Q: What does optB88-vdW//r2SCAN+rVV10 give for the reaction MoO2Cl2 → MoO2Cl* + Cl* at a full inhibitor layer of C6H6 (bound by C6H6 → C6H5* + ½ H2; 2.6 per nm²), less one molecule per cell, on bare Mo(110) (1.54 nm² cell) (remark: not checked against measurements)?
A: The reaction energy (from the separated reactants to the adsorbed products) is -4.96 eV.

Task: estimate the optB88-vdW//rev-vdW-DF2 result for the reaction CH2CH2OH* → CHCH2OH* + H* on Ru(0001) (remark: not checked against measurements).
Answer: reaction energy (each species adsorbed separately) -0.18 eV